First-principles data

1. m-hafnium dioxide, substitutional Se on the O site (Se_O), at the O site with 4 Hf neighbors (average distance 2.20 Å), spin moment 0 μB in the +6 charge state and 1 μB in the +5 charge state, with the +6 charge state in a metastable structure: hybrid DFT (HSE06) (remark: it has rearranged away from the named sites; one charge is never the lowest (negative U); an unsure charge correction; such values missed their lab check) relaxation energy (charge +6, from the geometry of charge +5) 1.81 eV, relaxation energy (charge +5, from the geometry of charge +6) 3.18 eV
2. diffusion of the Ti vacancy along the coincidence interface of C54 TiSi2(001) with bcc Ta(110), matched at 6:15 surface cells, rotated by 10.7°, Ta strained by 1.6% and 0.2%, with a the shortest axis and c the longest: DFT (r2SCAN) (remark: this method missed its lab check; an idealized interface; may depend on the cell's width) migration barrier (along [110]) 2.42 eV, migration barrier (in the plane, perpendicular to [110]) 2.42 eV, migration barrier in the easiest direction minus the bulk's -1.42 eV, migration barrier in the easiest direction minus the bulk's, plus the segregation energy -3.80 eV
3. InGaZnO4 (amorphous, low density, 5.53 g/cm³), O atom (bonded to 1 In, 1 Ga and 1 Zn; 3.28 Å from the defect) at interstitial H (charge -1; as H on metal; nearest metals In at 1.9 Å, In at 2.3 Å, Ga at 3.2 Å, In at 3.2 Å and In at 3.3 Å): DFT (r2SCAN) (remark: not checked against measurements; a learned potential made the glass; usually not the lowest form at this charge; without the cell's charged background, about 0.2 eV higher per unit of positive charge; with the core hole its sign may differ) initial-state O 1s binding-energy shift (relative to its element's mean in the defect-free film) -0.21 eV, initial-state O 1s binding-energy shift (relative to the same atom without the defect) 0.01 eV
4. clean platinum (111) surface, reaction MoCp2H2 → C10H11Mo* + H* (by C-H scission; MoCp2H2 = bis(cyclopentadienyl)dihydridomolybdenum), surface cell area 1.07 nm², p = 10 Pa: transition-state theory on rev-vdW-DF2//r2SCAN+rVV10 (remark: this method missed its lab check on sticking probabilities; assumes that the H is carried off; its electronic state is in doubt; the adsorbed molecule has a nearly broken bond; with estimated vibrations) log10 of the net rate per site in s⁻¹, ignoring competing reactions (150 °C) 4.2, log10 of the net rate per site in s⁻¹, ignoring competing reactions (250 °C) 4.2, log10 of the net rate per site in s⁻¹, ignoring competing reactions (350 °C) 4.1, log10 of the net rate per site in s⁻¹, ignoring competing reactions (450 °C) 4.1
5. wurtzite polymorph of Al0.67Sc0.33N with P substituting for 8.33 of every 100 anions, unstressed, disorder represented by a single Al32Sc16P4N44 quasirandom cell: DFT (r2SCAN) static permittivity perpendicular to c (at fixed strain) 10.46, static permittivity along c (at fixed strain) 14.00
6. Sn on Mo's site in free-standing monolayer 2H-MoSe2: rev-vdW-DF2 (remark: not checked against measurements) formation energy when neutral (from α-Sn and bcc Mo) 4.35 eV
7. H interstitial near the interface of coherent Si0.75Ge0.25 on Si(001), 4.1 Å into the Si from interface 1, bonded to 2 Si at charge +1, bonded to 1 Si at charge -1, Fermi level at the VBM of Si0.75Ge0.25, against H2 molecules: DFT (r2SCAN) (remark: one site in one model; its depth differs with its charge; not checked against measurements) formation energy (charge +1) 1.32 eV
8. wurtzite AlN in P63mc, Mo on Al's site, in its lowest form at each charge: hybrid DFT (HSE06) (remark: the spin is unsure; not checked against measurements) transition level above valence band (0/-1) 4.34 eV, pressure coefficient of the transition level's height above the valence band (0/-1) 24 meV/GPa, pressure coefficient of the transition level's depth below the conduction band (0/-1) 19 meV/GPa
9. Ir(111), with a quarter layer of O in fcc hollows (2×2), Cl atom (bonded to 2 Ir of the surface) of reacted Cl2 (split into 2 × Cl (on Ir)), coverage 0.98 per nm²: r2SCAN ΔSCF on r2SCAN+rVV10 geometries (remark: other products may be lower) core-level Cl 2p3/2 binding energy (from the Fermi level, calibrated to one measured line) 197.95 eV
10. aqueous cleavage of the Ge-Ge bond of GeH2(GeH3)-GeH3 (a cluster model of germanium) by HO2⁻ (keeping its O-O bond), microsolvated by 3 additional H2O, c(etchant) = 1 mol/L, direct path without an adduct: ωB97M-V/SMD//B3LYP-D4 (remark: this method missed its lab check; no saddle was found, so a constrained structure stands in for it; a structure keeps a stray imaginary mode) Gibbs energy of the first transition state relative to the separated reactants (Ge-O forms and Ge-Ge breaks, 25 °C) 93.3 kJ/mol
11. iPr-dad adsorbed on Al/Ni-terminated NiAl(110), iPr-dad: 1,4-diisopropyl-1,4-diazabutadiene: rev-vdW-DF2 shortest bond from adsorbate N to surface Al 1.93 Å, shortest bond from adsorbate N to surface Ni 2.06 Å, shortest bond from adsorbate C to surface Ni 2.08 Å, longest C-C bond length within the adsorbate 1.53 Å, longest C-N bond length within the adsorbate 1.50 Å
12. initially bare Si(111), with adatoms and rest atoms (2×2), after adsorbing 5.2 H per nm², 1.53 nm² cell: r2SCAN+rVV10 (remark: a rebuilt layer, which a real surface needn't reach) mean Bader charge (added H bonded to 1 Si) -0.66 e, mean H-Si bond length (added H bonded to 1 Si) 1.496 Å
13. the aqueous reaction H2O + SiF3(OS(O)2(OH)) → H2SO4 + SiF3(OH), undissociated molecules at 1 mol/L in pure water, no explicit solvent: DLPNO-CCSD(T)/CBS//B3LYP-D4 plus ωB97M-V/SMD solvation (remark: checked against only a few measurements) Gibbs energy of reaction at 25 °C -48.2 kJ/mol
14. Cl⁻ + AlCl(AsH3) dissociation channel of the weakly bound gas-phase adduct AlCl2(AsH3)⁻: ωB97M-V//ωB97X-D3(BJ) (remark: not checked against measurements) dissociation energy at 0 K 1.76 eV
15. borophosphosilicate glass (Si28B6P4O75, B:P:Si = 3:2:14), reaction P-O + HF → P-F + H-O of one molecule with one P-O bond, P–O scission at a site chosen as representative, 1.56 Å bond, target P bound to 4 O, leaving-group O shared by 1 P and 1 Si with a bridging angle of 151°: PBE0-D3(BJ) on r2SCAN+rVV10 geometries (remark: barely checked against measurements; the glass is a bond-switching model; other bonds change too; probably about 0.2 eV too low, to judge by coupled cluster on molecules; the highest of 3 saddles; the H passes by way of another atom; a higher saddle may lie on the way) transition-state energy (relative to the free gas and the empty glass) 1.05 eV, activation barrier (from the molecule's lowest state beside the bond) 1.49 eV
16. substitution of F⁻ for H2O in [ZrF3(H2O)5]⁺ to form [ZrF4(H2O)4] in aqueous solution: r2SCAN-D4/SMD//B3LYP-D4 with 12 explicit outer waters (remark: the same calculation in ωB97M-V/SMD missed its lab check; the method's mean absolute error on like measurements is 1.9 log units) log10 of the binding constant at 25 °C 7.4
17. thermal ALD of cobalt on Co(0001) with CoCl2 as the precursor, followed by O2 and then NH3, doses: 10 Pa for 2 s then 100 Pa for 10 s then 100 Pa for 10 s, with 5 s purges: a mean-field microkinetic model on rev-vdW-DF2 (worse than guessing on published processes) (remark: this model missed its lab check; growth may be false or begin too cold, as the functionals may put it too far downhill; may miss an oxide, with no Hubbard U; whether it grows is reversed if a metal atom can join or leave the film with one halogen; no growth of Co, with solid Co3O4 favoured; that may be false, as this functional puts deposition too far uphill; growth may be false, as a reactant would probably just condense) net Co growth per cycle (100 °C) 0.00 atoms/nm², net Co growth per cycle (200 °C) 0.00 atoms/nm²
18. BN in F-43m, vacancy of B next to a vacancy of N, charge -2, atom: B with 3 N at 1.55 Å, 1.5 Å from the defect: PBEsol ΔSCF on r2SCAN geometries (remark: such values missed their lab check, which had only other elements) core-level B 1s binding-energy shift (relative to the perfect crystal) -1.56 eV
19. an O vacancy in amorphous In-Ga-Zn oxide (In:Ga:Zn = 1:4:1): HSE06 (relaxed in HSE06) + transition-state theory with r2SCAN prefactors (remark: a learned potential made the glass; not checked against measurements) standard deviation over samples of the activation energy of the defect's diffusivity (charge +2, 100 to 400 °C) 0.37 eV
20. amorphous In-Ga-Zn oxide (In:Ga:Zn = 1:3:2), O atom (bonded to 1 In and 2 Ga; to 2 In and 2 Ga without the defect; 3.23 Å from the defect) at an O vacancy (charge 0; the missing O was bonded to 2 In, 1 Ga and 1 Zn; nearest metals In at 1.8 Å, In at 1.9 Å, Ga at 2.2 Å, Zn at 2.5 Å and Ga at 3.6 Å): HSE06 on r2SCAN geometries (remark: such values missed their lab check; a learned potential made the glass) quadrupole coupling C_Q of ¹⁷O 5.50 MHz
21. Ag at the Σ19 (331)[1-10] symmetric tilt grain boundary in fcc Cu, 0.9 solute atoms per nm²: RPBE (remark: the same calculation in r2SCAN missed its lab check) segregation energy from its most stable site in bulk Cu (negative if bound) (most stable site) -0.27 eV
22. gas-phase dissociation SiMe(OSiH3) → SiMe + SiH3O: CCSD(T)//ωB97X-D3(BJ) (remark: not checked against measurements) bond dissociation energy at 0 K 5.45 eV
23. the gas-phase dissociative electron attachment e⁻ + Zr(MeCp)2Me(OMe) → Zr(MeCp)2Me + OCH3⁻: B2GP-PLYP-D3(BJ)//ωB97X-D3(BJ) (remark: not checked against measurements) thermochemical threshold energy at 0 K 2.96 eV
24. indium(III) phosphide, substitutional F on the P site (F_P), q = +2, F relaxed off-site, no electron–phonon scattering, defect density 1e20 cm⁻³: r2SCAN + T-matrix and Boltzmann transport (remark: this method missed its lab check on dopants that give free carriers; rough, as a distortion around the defect is nearly unstable) lattice thermal conductivity at 300 K (with only the defect's mass change) 62.6 W/(m K)
25. P63mc 4H-SiC with 2.78% Al occupancy of the Si sublattice (1.3×10²¹ cm⁻³), ordered neutral h-site dopants, 4 C neighbors, undoped-host lattice (r2SCAN), site sym. 3m, w/o SOC: DFT (r2SCAN) (remark: not checked against measurements; another form is close in energy, and other methods may prefer it) shift on doping of the lowest level into which the valence band edge splits -0.407 eV, spectral weight of the lowest level into which the valence band edge splits 10 %, shift on doping of the second-lowest level into which the valence band edge splits 0.105 eV, spectral weight of the second-lowest level into which the valence band edge splits 89 %
26. a-In-Zn-O (cation ratio In:Zn = 1:3), O atom (bonded to 2 In and 2 Zn at 1.95 to 2.15 Å), quenched, defect-free, sample ID 3: LAK on r2SCAN geometries (remark: such values missed their lab check; a learned potential made the glass; the sign means little, as η is near 1) quadrupole coupling C_Q of ¹⁷O 2.56 MHz
27. OsAl in Pm-3m, interstitial Os: PBEsol + defect scattering theory (remark: not checked against measurements; a host atom left its site as it relaxed; spin-orbit coupling would change it) residual resistivity in the dilute limit 13.0 μΩ cm per at.%
28. a-In–Ga–Zn–O with cation ratio In:Ga:Zn = 2:1:2, O atom (of a hydroxyl; neighbours Zn at 1.94 Å (which has 4 O), In at 2.06 Å (5 O); H at 0.979 Å; 0.98 Å from the defect) at interstitial H (charge +1; as a hydroxyl; nearest metals Zn at 2.5 Å, Zn at 2.5 Å, Zn at 2.5 Å, In at 2.6 Å and In at 2.7 Å), 1 eV broadening, energies calibrated against the measured ZnO peak: r2SCAN with a full core hole (remark: such values missed their lab check; a learned potential made the glass; the structure isn't a minimum in HSE06) onset of the O K-edge absorption (where the cross-section reaches 0.25 Mb) 533.02 eV, centroid of the O K-edge absorption (over 528 to 548 eV) 539.80 eV, peak energy of the O K-edge absorption (1st of 3 peaks) 537.1 eV, peak energy of the O K-edge absorption (2nd of 3 peaks) 539.9 eV, peak energy of the O K-edge absorption (3rd of 3 peaks) 543.0 eV
29. zinc(II) selenide, interstitial Mo atom (Mo_i): DD-RSH-CAM (remark: a lower state may be missing; this method missed its lab check on levels) zero phonon line (hole capture at charge +1) 1.73 eV, relaxation energy (hole capture at charge +1) 0.29 eV, mean phonon energy (hole capture at charge +1) 25 meV, lower bound on the Huang Rhys factor (hole capture at charge +1) 11.9, classical barrier to nonradiative capture (hole capture at charge +1) 1.75 eV, emission peak if radiative (hole capture at charge +1) 1.44 eV
30. gas-phase dissociative electron attachment e⁻ + Sn(iPr)(NMe2)2 → Sn(NMe2)2 + iPr⁻: PBE0-D3(BJ)//ωB97X-D3(BJ) (remark: not checked against measurements) thermochemical threshold energy at 0 K 1.05 eV
31. amorphous In-Ga-Zn oxide (In:Ga:Zn = 1:1:4), O atom (bonded to 4 Zn at 1.96 to 2.05 Å), defect-free, quenched sample 3: DFT (r2SCAN) (remark: such values missed their lab check; a learned potential made the glass) quadrupole coupling C_Q of ¹⁷O 4.09 MHz, field-gradient asymmetry η 0.60
32. beta-silicon nitride, substitutional Au on the Si site (Au_Si): DFT (r2SCAN) (remark: this charge state isn't settled) Bader charge of the Au atom (defect charge +1) 1.02 e, Bader charge of the Au atom (defect charge 0) 0.95 e, Bader charge of the Au atom (defect charge -1) 0.81 e